First-principles data

Compound	System	Theory	Remark	Lower limit of log10 of the uptake rate on TiN(100) over that on Si3N4 (150 °C)	Lower limit of log10 of the uptake rate on TiN(100) over that on Si3N4 (250 °C)	Lower limit of log10 of the uptake rate on TiN(100) over that on Si3N4 (350 °C)	Upper limit of log10 of the uptake rate on TiN(100) over that on Si3N4 (150 °C)	Upper limit of log10 of the uptake rate on TiN(100) over that on Si3N4 (250 °C)	Upper limit of log10 of the uptake rate on TiN(100) over that on Si3N4 (350 °C)
clean (100) face of TiN versus amorphous Si3N4 carrying 4.3 NH2 and 4.3 NH groups per square nanometer	initial uptake of tricarbonyl(trimethylenemethane)ruthenium after the inhibitor butanethiol (100 Pa; a layer with a one-molecule gap in each cell wherever it stays), precursor at 10 Pa	transition-state theory on r2SCAN+rVV10 (no better than guessing on published processes)	this method missed its lab check on sticking probabilities; first steps on ideal surfaces, not a film's selectivity; one patch of a glass that a learned potential made; the limits are for a further step that takes 1 s or no time; the slab has a lower form; this approach missed its lab check on selectivity; uptake on TiN(100) is rough	-22.9	-18.9	-16.1	-18.9	-13.9	-12.0